Calculated properties

When a surface Si atom (bonded to O and 2 C, and to Si of the adsorbate; 1.4 Å below the adsorbate-free surface's top heavy atom) beside reacted SiH2 (turned into CH5Si (with CH3 from the slab, on Si)) on TMS-functionalized α-cristobalite SiO2(101) with 2.4 O-TMS and 2.4 OH per nm² (at a coverage of 0.61/nm²) is calculated with r2SCAN+rVV10 (remark: one of several forms of this termination; other products may be lower), the bonded Si–O distance is 1.67 Å, the shortest Si-C bond distance is 1.86 Å, the maximum bond distance r_max(Si–C) is 1.87 Å and the Si–Si(adsorbate) bond length is 2.36 Å.